Simulation summary

According to GGA-PBEsol, the (110) surface of V2RuFe (space group P4/mmm) (8.3 Å film) has a surface energy σ of 2.72 J m-2.